Simulation summary

Task: estimate the EAM (force field) result for Al2CuNi3 [P3m1] (remark: doubtful: it relaxed to a cell whose proportions differ from the given one's by over 8%).
Answer: G_VRH 29.38 GPa, Young's modulus E in the Hill approximation 76.54 GPa, elastic constant C11 117.8 GPa, elastic constant C12 44.80 GPa, elastic constant C13 31.40 GPa and elastic constant C33 130.3 GPa

Q: What does PET-OMat-S (machine-learned potential) give for Fe5Ni3PdPt [P4mm]?
A: The G_VRH is 91.90 GPa, the Young's modulus E in the Hill approximation is 226.1 GPa, the elastic constant C11 is 301.6 GPa, the elastic constant C12 is 11.56 GPa, the elastic constant C13 is 101.2 GPa and the elastic constant C33 is 224.9 GPa.

Q: What does DFT (PBEsol) give for UBi2O6 [P-3m1] (+1.5% biaxial strain in the (0001) plane)?
A: The mean atomic volume is 13.9 Å³/atom.

Q: What does TASK give for Ni3W [Pm-3n]?
A: The electronic density of states near the Fermi level (within about 0.2 eV) is 0.204 states/eV per atom.